| crystal | symmetry | functional | bulk modulus [GPa] |
|---|---|---|---|
| sodium iron trifluoride (NaFeF3) | Cmcm | r2SCAN+U | 68 |
| ordered W0.25Mo0.75Se2 | P-6m2 | r2SCAN+rVV10 | 51 |